DFT results

reactant complex of the gas-phase reaction Ru(C6H6) + Si(OH)3(Si(OH)3) → Ru(Si(OH)3)2(C6H6), triplet; second reactant: a molecular model of an oxygen vacancy, which is an Si-Si bond; surface modeled: silica by ωB97X-D3(BJ) (ωB97X-V for some structures) → entropy at 298 K and 1 bar relative to the separated reactants -165.6 J/(mol K)
cubic aluminum arsenide (AlAs) (#216), anti-phase boundary on the (110) plane, slid off the ideal structure parallel to the fault plane, biaxially compressed by 2% in that plane by r2SCAN meta-GGA → expansion normal to the fault 0.104 Å
reaction RhF* + H* → Rh* + HF* on Rh(111) by optB88-vdW//rev-vdW-DF2 (remark: the same calculation in rev-vdW-DF2 missed its lab check; the saddle is only one stage's, and another may be higher; DFT didn't follow the whole path) → activation barrier from the separately adsorbed reactants 0.97 eV
bare Si(001)-(2×1) surface, biaxial strain −1.5%, reaction P (second layer) + Si (top layer) → P (top layer) + Si (second layer) (direct exchange between the top two layers; the two bonded atoms swap places directly, with no adatom or vacancy to help), slab model with a 2.29 nm² lateral cell by RPBE//r2SCAN+rVV10 (remark: not checked against measurements; a higher saddle may lie on the way; its electronic state is in doubt) → activation barrier 1.19 eV, reverse barrier 1.81 eV, overall barrier (largest rise from any state to a later one) 1.23 eV